Computed values

Q: What does optB88-vdW give for a (100)-oriented surface of GaKPo$_{2}$ [I4/mcm, tetragonal] (slab thickness = 8.7 Å)?
A: The CBM depth below vacuum is 3.86 eV.

Q: What does EAM (force field) give for Au$_{2}$Pd$_{3}$Pt [P4/mmm, tetragonal]?
A: The single-crystal elastic constant C44 is 58.36 GPa, the Poisson's ratio from the Hill-averaged bulk and shear moduli is 0.395, the polycrystalline P-wave velocity is 3.955 km s⁻¹, the isotropic aggregate V$_{S}$ is 1.651 km s⁻¹ and the θ$_{D}$ from the mean sound velocity is 223.1 K.